Calculated properties

CaAlGe3 [R3m]
functional: r²SCAN
D_calc: 4.06 g/cm^3
ΔE vs. competing phases: 126 meV atom⁻¹
cohesion energy: 3.75 eV/atom
total density of states (TDOS) at E_F: 0.36 per eV per atom

3R-gallium selenide
functional: G0W0 with the Wannier-Mott model (from r²SCAN)
lowest zero-momentum exciton energy E_X (G0W0/BSE): 2.05 eV

tetragonal Co8Ge [I4/mmm, #139]
functional: r²SCAN
D_calc: 9.00 g/cm^3
ΔE vs. competing phases: 48 meV atom⁻¹
cohesion energy: 4.61 eV/atom
total density of states (TDOS) at E_F: 0.63 per eV per atom

tetragonal LaC2 [I4/mmm]
functional: r²SCAN
D_calc: 5.27 g/cm^3
ΔE vs. competing phases: -14 meV atom⁻¹
cohesion energy: 6.71 eV/atom
total density of states (TDOS) at E_F: 0.33 per eV per atom
lab value: density = 5.35 g/cm³ (α, tetragonal, X-ray)

triclinic Ba2MoSnAs4 [P-1, #2]
functional: r²SCAN
D_calc: 5.33 g/cm^3
cohesion energy: 3.77 eV/atom
total density of states (TDOS) at E_F: 0.236 per eV per atom

orthorhombic MoIrAl3 [Pnma, #62]
functional: r²SCAN
formation energy: -0.6 eV/atom

orthorhombic AgMn4AsTe3 [Pmm2, #25]
functional: r²SCAN+rVV10
formation energy: -0.4 eV/atom

orthorhombic lanthanum yttrium oxide [Pnma, #62]
functional: r²SCAN
formation energy: -3.8 eV/atom

PrZrCl7 [Pc]
functional: r²SCAN+rVV10
remark: 4f levels left out
calculated E_g^dir: 3.78 eV

orthorhombic BiSnF5 [Pbca, #61]
functional: r²SCAN+rVV10
cell volume per atom: 15 Å3/atom

tetragonal Mn2PdGa [I4/mmm, #139]
functional: r²SCAN
remark: the magnetic order is undecided
largest site-resolved magnetic moment: 3.93 μ_B
volume magnetization μ_0M: 0.60 T
Fermi-level spin polarization magnitude: 35 %
energy of the lowest non-ferromagnetic order relative to the ferromagnetic state: -47 meV per magnetic atom

AlSbSiO6 [P3]
functional: r²SCAN+rVV10
cell volume per atom: 12 Å3/atom

MgCoO3 [P-1]
functional: r²SCAN+U
modulus of rigidity (G): 100 GPa
Young's modulus E: 254 GPa

hexagonal WNiB [P-62m, #189]
functional: r²SCAN
modulus of rigidity (G): 176 GPa
Young's modulus E: 449 GPa

Ca2Tc3O8 [C2/m], (111) surface
functional: r²SCAN
specific surface energy: 1.2 J/m²

NiW2O6 [Pbcn]
functional: r²SCAN+U
largest site-resolved magnetic moment: 1.69 μ_B
volume magnetization μ_0M: 0.00 T
energy of the lowest non-ferromagnetic order relative to the ferromagnetic state: -22 meV per magnetic atom

orthorhombic Ti6AlC4 [Cmcm, #63]
functional: r²SCAN
incompressibility: 191 GPa

NiTi6N7 [C2/m], (20-3) surface
functional: r²SCAN
specific surface energy: 1.4 J/m²

monoclinic BaCoInO4 [Pc, #7]
functional: r²SCAN+U
largest site-resolved magnetic moment: 2.79 μ_B
volume magnetization μ_0M: 0.00 T
energy of the lowest non-ferromagnetic order relative to the ferromagnetic state: -49 meV per magnetic atom

BaFe4Sb12 [Im-3]
functional: r²SCAN
D_calc: 7.63 g/cm^3
ΔE vs. competing phases: 49 meV atom⁻¹
cohesion energy: 3.13 eV/atom
total density of states (TDOS) at E_F: 0.33 per eV per atom

Ba2FeCrO5 [P-6m2]
functional: r²SCAN+U
largest site-resolved magnetic moment: 3.61 μ_B
volume magnetization μ_0M: 0.00 T
energy of the lowest non-ferromagnetic order relative to the ferromagnetic state: -145 meV per magnetic atom

monoclinic GaHf3N5 [C2/m, #12]
functional: r²SCAN
D_calc: 10.07 g/cm^3
ΔE vs. competing phases: 88 meV atom⁻¹
cohesion energy: 6.61 eV/atom
total density of states (TDOS) at E_F: 0.08 per eV per atom

monoclinic BiFe2SbO6 [Cm, #8]
functional: HSE
average altermagnetic spin splitting (HSE06): 0.077 eV

tetragonal W3Be4B4 [I4/mmm, #139]
functional: r²SCAN
cell volume per atom: 9 Å3/atom